orthorhombic ScHfGe₄(010) surface in Amm2, 7.6 Å slab by PBEsol → WF 4.45 eV
tetragonal Zr₂TiSi₂ in P4/mbm, Ti-site vanadium, 1 in every 6 substituted by PBEsol → substitution energy 0.53 eV
tetragonal Zr₄NiGa in I422 by PBEsol → lowest ω_opt(Γ) (< 0 if imaginary) -37.36 cm⁻¹
hexagonal SrCaNi₄Sn₂ in P6̄m2, Sn-site Ga (Ga_Sn), 1 in every 8 substituted by HISS → density of electronic states g(E) within roughly 0.4 eV on either side of the Fermi level 0.443 states/eV per atom
orthorhombic YPtGa₄ in Cmcm by PET-MAD-S 1.6 (machine-learned potential) → lowest ω_opt(Γ) (< 0 if imaginary) 54.71 cm⁻¹
CsIF6 in R-3 by r2SCAN → me* 2.43 m_0
monoclinic Fr₃HBrF in C2/m by r2SCAN → mean atomic volume 38.4 Å3/atom
trigonal CsZnInCl₆ in P312, neutral vacant Cl site (Va_Cl), 27-atom supercell, referenced to the pure elements by LDA (remark: doubtful: it includes the strain energy of another functional's geometry) → ΔEf 3.12 eV
trigonal Mn₂Co₃Ga in P3̄m1 by PBEsol+DMFT → largest persistent d-electron local moment in the paramagnet 3.233 μ_B, maximum instantaneous local moment of a d shell 3.455 μ_B
V12CuGe3 in Pmmm, neutral V vacancy (site 5 of 5), 32-atom cell by r2SCAN → average outward displacement of the defect's nearest neighbors 0.001 Å, largest displacement of a host atom 0.185 Å
trigonal KNaPH(112̄0) surface in P3m1, 14.9 Å slab by LDA → electron affinity (EA) 2.25 eV
orthorhombic ScTeSe in Cmcm by PBEsol → compression modulus 46 GPa
tetragonal Cu₃CdSn₂O₆ in P4mm by rev-vdW-DF2 → mean atomic volume 12.9 Å3/atom
tetragonal Rb₂MoBr₅I in I4mm by r2SCAN-L → density of electronic states g(E) within roughly 0.4 eV on either side of the Fermi level 0.370 states/eV per atom, spin polarization around the Fermi energy 96.47 %, maximum spin magnetic moment on a single atom 1.747 μ_B
orthorhombic Ta₄Au in Fmmm by BEEF-vdW → density of electronic states g(E) within roughly 0.2 eV on either side of the Fermi level 0.965 states/eV per atom
double perovskite Ba₂CaTeO₆(110) surface, 11.8 Å slab by PBEsol → ionisation energy 5.42 eV
rhombohedral Li₂BaMg₂Si₂ in R3̄m by BEEF-vdW → density of electronic states g(E) within roughly 0.4 eV on either side of the Fermi level 0.158 states/eV per atom
tetragonal AgAl₅Se₈ in P4̄2m by WC → mean atomic volume 24.3 Å3/atom
monoclinic Cd₈S₃Se₃Te₂ in Pm by PBEsol → theoretical largest energy gap near the Fermi level 0.368 eV, theoretical electronic gap between occupied and empty levels 0.368 eV
monoclinic La₆AgAuO₁₂ in C2/m by WC (remark: doubtful: it includes the strain energy of another functional's geometry) → formation energy -2.87 eV/atom
orthorhombic Cd₅S₃SeTe in Imm2 by HSE06 → unit-cell parameter a 4.304 Å, cell parameter along the b axis 4.304 Å, length of lattice vector c 30.21 Å, D_calc 5.134 g/cm3, nearest-neighbor distance averaged over all atoms 2.601 Å, shortest interatomic distance d_min 2.566 Å
trigonal TaNbN₂ in P321 by r2SCAN → density of electronic states g(E) within roughly 0.4 eV on either side of the Fermi level 0.114 states/eV per atom
TaPt in Pmma, neutral Ta vacancy (site 2 of 2), 24-atom cell by r2SCAN → average outward displacement of the defect's nearest neighbors -0.034 Å, largest displacement of a host atom 0.205 Å
monoclinic Sr₂Ga₂Al(010) surface in C2/m, 9.2 Å slab by PBEsol → WF 3.19 eV
cubic MgYCu₂(110) surface in Fm3̄m, 4.6 Å slab by r2SCAN → nearest-neighbor distance averaged over all atoms 2.660 Å, film thickness (nucleus to nucleus) 2.751 Å, shortest interatomic distance d_min 2.649 Å
WNi₂, slab cut parallel to the (110) plane, film thickness ~11 Å, {111}-oriented with respect to the parent cubic axes, Fe in place of the outermost Ni by PBEsol → nearest-neighbor distance averaged over all atoms 2.514 Å, thickness between the outermost atoms 8.473 Å, nearest-neighbour distance from a substitution site to the rest of the slab 2.508 Å
tetragonal LaPd₄P₂ in P4₂/mnm, P-site Te (Te_P), 1 in every 8 substituted by PBEsol → substitution energy 0.80 eV
rhombohedral potassium metathioborate in R3̄c by PBEsol+D3(BJ) → theoretical lowest direct band-gap energy E_dir 2.715 eV
tetragonal Hf₄ZrC₅(100) surface in I4/m, 14.6 Å slab by HSE06 (remark: doubtful: it includes the strain energy of another functional's geometry) → E_surf 2.55 J m-2
monoclinic Cu₂Ti₃O₈ in C2/m by WC (remark: not the ground state; doubtful) → theoretical largest energy gap near the Fermi level 1.112 eV
cubic Zn₇Al in Fm3̄m, neutral vacant Al site (Va_Al), supercell of 32 atoms, under aluminum-rich conditions by HSE06 (remark: doubtful: it includes the strain energy of another functional's geometry) → ΔEf 0.29 eV
Ca4AuSnN2 in Amm2, (010) surface, 8.7 Å film by BEEF-vdW → density of electronic states g(E) within roughly 0.2 eV on either side of the Fermi level 0.496 states/eV per atom